First-principles data

- MgZn₃O₄(100) (I4/mmm), 4.3-Å-thick slab: r2SCAN electron affinity 3.36 eV
- Ba2Cu3O5 (Cmmm), (100) surface, 4.0 Å film: HSE06 calculated band gap 0.00 eV
- Zr2SbO2 (Fmmm): MACE-MPA-0 (machine-learned potential) volume 15.8 Å³/atom
- Sc₄FeZn₃ (P4/mmm): r2SCAN density of states within about 0.2 eV of the Fermi level 0.654 states/eV per atom, shear modulus (Hill average) 49.39 GPa, Young's modulus (Hill average) 125.4 GPa, elastic constant C11 143.1 GPa, elastic constant C12 59.96 GPa, elastic constant C13 72.94 GPa
- WCo₅Pt₆(010) (Cmmm), 5.7-Å-thick slab: PBEsol work function 5.12 eV
- Zr₂PdAu₃ (P4mm), Bᵢ (q = 0) defect, pure-element reservoirs, 24-atom supercell: r²SCAN+SOC defect formation energy 0.66 eV
- FePd₂Cu(110) (P4/mmm), 5.8-Å-thick slab: r2SCAN work function 4.69 eV
- Ti₄NbGe₃(101) (I4/mcm), 4.5-Å-thick slab: HSE06 density of states within about 0.2 eV of the Fermi level 0.619 states/eV per atom
- MgAuF₅ (P1̄), V_Mg (q = 0) defect, 28-atom supercell: r2SCAN net spin moment of the cell 2 μB, largest spin moment on one atom 0.471 μB
- MgCdZn₄O₆ (P3), Cdᵢ (q = 0) defect, 36-atom supercell: HSE06 calculated widest gap near the Fermi level 1.791 eV, calculated gap between filled and empty levels 0.000 eV
- Cd₃Hg₂S₃Se₂(100) (C2), 14.1-Å-thick slab: LDA electron affinity 5.31 eV
- MgGeSn2O6 (R3), Bi substituting for Sn (site 1 of 2), 1 in 8: r2SCAN net spin moment of the cell 1 μB, largest spin moment on one atom 0.110 μB
- RuZn3 (I4/mmm), (100) surface, 7.4 Å film: PBEsol work function 4.42 eV
- Ga₃BP₄ (Pmm2): PBEsol volume 17.7 Å³/atom
- BaCa2Mg (P4/mmm), (110) surface, 5.5 Å film: r2SCAN work function 2.51 eV
- RhNbSe2Te2 (Pm): LDA density of states within about 0.4 eV of the Fermi level 0.312 states/eV per atom
- full-Heusler Sr₂AuBi(110), 8.3-Å-thick slab: HSE12s electron affinity 3.09 eV
- Sc4Bi2O (I4/mmm): MACE-MPA-0 (machine-learned potential) lowest optical phonon at the zone centre (negative if imaginary) 57.80 cm⁻¹
- 1T-Li₂NiO₂(0001), 9.9-Å-thick slab: HSE06 surface energy 0.43 J/m2
- ZrCoSi(100) (Pnma), 16.0-Å-thick slab: HSE06 calculated band gap 0.00 eV
- chromium pentafluoride (Pbcm): PBEsol+DMFT largest lasting moment of a d shell in the paramagnet 1.012 μB, largest instantaneous moment of a d shell 1.684 μB
- WSn₃S₅Se₃ (Cm), Wᵢ (q = 0) defect, 24-atom supercell: r²SCAN+SOC density of states within about 0.4 eV of the Fermi level 0.302 states/eV per atom
- Sr3MgY3S8 (R-3m), neutral C interstitial, 30-atom cell: HSE06 density of states within about 0.4 eV of the Fermi level 0.084 states/eV per atom
- Ag₂In₂S₃O (Pm): PBEsol volume 20.0 Å³/atom